Task: estimate the r2SCAN+rVV10 result for Cd2 S1 Se4 Zn3 in R3m, no. 160 ((11-20) plane strained biaxially by -4.5%, remaining dimensions unchanged).
Answer: energy relative to the unstrained structure 48.46 meV atom⁻¹ and average in-plane normal stress (+ tensile, − compressive) -7.745 GPa

Q: What does MACE-MPA-0 (machine-learned potential) give for Sr2NiCuSb2 in P-6m2 (+1.2% biaxial strain in the (0001) plane)?
A: The energy relative to the unstrained structure is 2.847 meV atom⁻¹ and the average in-plane normal stress (+ tensile, − compressive) is 1.441 GPa.

Q: What does GFN1-xTB (tight binding) give for Al2 Ga1 P3 in Imm2, no. 44 (+2% [100] uniaxial strain, lateral dimensions fixed)?
A: The energy relative to the unstrained structure is 3.323 meV atom⁻¹ and the uniaxial stress (+ tensile, − compressive) is 2.412 GPa.

Q: What does rVV10 give for YTeBr in Pmmn (-1% biaxial strain in the (001) plane)?
A: The energy relative to the unstrained structure is 1.910 meV atom⁻¹ and the average in-plane normal stress (+ tensile, − compressive) is -0.890 GPa.

Q: What does r2SCAN+D3(BJ) give for Mo1 S6 W2 in Cm, no. 8 (-1.2% equibiaxial strain in (001))?
A: The energy relative to the unstrained structure is 2.582 meV atom⁻¹ and the average in-plane normal stress (+ tensile, − compressive) is -1.985 GPa.

Q: What does DFT (LDA) give for LiNbO3-type MgTiO3 in R3c (+2% biaxial strain in the (10-10) plane)?
A: The energy relative to the unstrained structure is 7.824 meV atom⁻¹ and the average in-plane normal stress (+ tensile, − compressive) is 6.129 GPa.

Task: estimate the PBEsol+D3 result for alpha-AgAlO2 (under +1.5% shear between [0001] and [11-20]).
Answer: energy relative to the unstrained structure 0.015 meV atom⁻¹ and shearing stress 0.053 GPa

Task: estimate the DFT-r2SCAN result for As1 Nb1 in I4_1md, no. 109 ((100) plane strained biaxially by +2.4%, remaining dimensions unchanged).
Answer: energy relative to the unstrained structure 22.23 meV atom⁻¹ and average in-plane normal stress (+ tensile, − compressive) 8.006 GPa